Compound; Space group; System; Method; Result
CsLiHfTeS2; Cmcm; no spin; r2SCAN+rVV10; mean atomic volume 28 Å³/atom
iron trigallide (FeGa₃); P4₂/mnm; -; hybrid DFT (HSE06); "computed min. direct gap 1.54 eV; computed energy gap including spin-orbit interaction 0.94 eV"
MnInPO4; Pna21; -; r2SCAN+U; "computed min. direct gap 3.14 eV; computed energy gap including spin-orbit interaction 3.13 eV"
MnFe6Co4Al; P4/nmm; (001) surface; DFT (r2SCAN); specific surface energy 2.3 J/m2
Be3 Hg1 Te4(112̄0) surface; P6₃mc; -; DFT (r2SCAN); specific surface energy 0.2 J/m2
F1 In3 O4; P3̄; -; optB86b-vdW; mean atomic volume 13 Å³/atom
Al1 Hf1 W8; P4/m; -; DFT (r2SCAN); mean atomic volume 16 Å³/atom
Ba8 F23 Li6 Mg2 N1; Pmmn; -; DFT (r2SCAN); "volumetric mass density 5.22 g/cm^3; energy relative to competing phases 22 meV atom⁻¹; crystal binding energy relative to isolated atoms 5.01 eV/atom"
Heusler Ni₂MnIn(221) surface; -; -; DFT (r2SCAN); specific surface energy 1.7 J/m2
Ca1 Sb1; P6₃/mmc; -; DFT (r2SCAN); mean atomic volume 32 Å³/atom
Ag1 Al16 Ga8 In7 O48; P2; -; hybrid DFT (HSE06); E_form -2.3 eV/atom
Si1 Sr1 Zn1; P6₃/mmc; -; DFT-LDA; bulk elastic modulus 61 GPa
Hf2NbC2; C2/c; -; DFT (r2SCAN); bulk elastic modulus 196 GPa
Be3 S2 Se1; Cc; -; hybrid DFT (HSE06); computed VBM–CBM gap 3.8 eV
WMoTe4; P-6m2; start: r²SCAN; GW (G₀W₀@r2SCAN); computed VBM–CBM gap 1.1 eV
O4 Os1 Rb1; Pbcn; -; r2SCAN+rVV10; "largest atom-resolved magnetic moment 0.30 Bohr magnetons; spontaneous magnetization 0.00 T; energy change from FM to the most stable non-FM ordering -3.4 meV per magnetic atom"